First-principles data

[LAK with a full core hole on r²SCAN geometries] In-Ga-Zn oxide (amorphous, 2:1:2 metal atomic ratio), O atom (neighbours Ga at 1.86 Å (which has 4 O), Zn at 2.00 Å (4 O), In at 2.19 Å (5 O), In at 2.57 Å (4 O); 2.23 Å from the defect) at an O vacancy (charge 0; the missing O was bonded to 2 In and 1 Ga; nearest metals In at 1.5 Å, In at 2.0 Å, Ga at 2.1 Å, Ga at 3.2 Å and Zn at 3.4 Å), smeared by 1 eV, energy axis anchored to the peak position measured for ZnO (remark: such values missed their lab check; a learned potential made the glass): O K-edge onset energy (σ = 0.25 Mb) = 531.78 eV, absorption-weighted mean photon energy ⟨E⟩ at the O K edge from 528 to 548 eV = 538.45 eV, O K-edge NEXAFS peak position (1st of 4) = 533.2 eV, position of the 2nd of 4 oxygen K-edge absorption peaks = 535.8 eV, position of the 3rd of 4 oxygen K-edge X-ray absorption peaks = 541.9 eV, 4th peak energy in O K-XANES (of 4 peaks) = 544.6 eV
[HSE06 on r²SCAN geometries] 4H-SiC (P63mc) at a substitutional O doping level of 7.6×10²⁰/cm³ (1.56% of Si lattice sites), ordered neutral dopants, h site next to 4 C, undoped-host r2SCAN lattice, site symmetry Cs, no SOC (remark: not checked against measurements; another form is close in energy, and other methods may prefer it): scattering potential of the dopant for conduction electrons (product of cell volume and r.m.s. matrix element, wave vector change 1.18 Å⁻¹, 0.00 eV from the band edge) = 36 eV Å³
[rev-vdW-DF2] bare Ir(111), band of the antisymmetric deformation of CH3 bonded to Si (6 modes per cell) at the reacting site before the step Cl* + SiMe3* → SiMe3Cl (earlier: SiMe3Cl dissociates at its bond to Cl), 1.0 nm² cell (remark: such values missed their lab check in r2SCAN+rVV10): ω_harm (intensity-weighted mean) = 1389 1/cm
[optB86b-vdW on r²SCAN geometries] RuAl (Pm-3m), Sc_Ru defect, chemical-potential range limited by precipitation of the pure elements or by vacancies forming spontaneously, without other compounds as competing phases (remark: not checked against measurements): solution energy of Sc under Ru-rich conditions, relative to bulk Sc = 0.24 eV, solution energy of Sc under Al-rich conditions, relative to bulk Sc = -1.01 eV
[PBE0-D3(BJ)//ωB97X-D3(BJ)] gas-phase reaction between Nb(CH₃)₃Cl₂ and CH₃ yielding Nb(CH₂)(CH₃)₂Cl₂ and CH₄ by abstraction (remark: the same calculation in ωB97M-V missed its lab check on activation energies): activation enthalpy ΔH‡ at 298 K for the doublet pathway from isolated reactants = 17.1 kJ/mol
[TASK] interstitial H near the interface of pseudomorphic Ge on Si(001), 4.1 Å into the Si from interface 1, bonded to 2 Si at charge +1, bonded to 1 Si at charge -1 (remark: one site in one model; shallow levels aren't counted): stable charge state throughout the Ge band gap = -1 e
[rev-vdW-DF2] α-cristobalite SiO2(101) with 4.9 single silanols per nm², band of the Si-O stretch of OH bonded to Si and Zn (one mode per cell) at the reacting site after the step Zn-O-H* + Hf(NMe2)4 → Zn-O-Hf(NMe2)3* + HNMe2 (earlier: ZnMe2 binds at O-H and loses Me as CH4, then H2O replaces the grafted group's Me with OH, releasing CH4), 1.6 nm² cell (remark: not checked against measurements; the product may have lower forms): surface-normal component of the infrared intensity per cell = 65 km/mol
[r²SCAN+rVV10] OH-covered monoclinic HfO₂(-111) (2.3 terminal OH nm⁻², 2.3 bridging OH nm⁻²), band of the bend of OH bonded to Hf (one mode per cell) at the reacting site before the step O-H* + Si2Cl6 → O-Si(SiCl3)Cl2* + HCl (SiCl3 = trichlorosilyl), cell area 1.3 nm² (remark: such values missed their lab check in r2SCAN+rVV10): wave number (harmonic) = 693 1/cm